formula, symmetry, theory, result, experimental value
Au2HfMgS4, P2/m, HSE06, E_f -1.05 eV/atom, -
strontium disilicide (SrSi2), P6_3/mmc, r²SCAN, compression modulus 60 GPa, "SrSi2 (SrSi2 type, P4332): bulk modulus 50.3 GPa"
CdGeIn2N4, I-4, r²SCAN, volume per atom 14.3 Å³ per atom, -
CuGaTe4Zn2, I-4, r²SCAN, volume per atom 27.9 Å³ per atom, -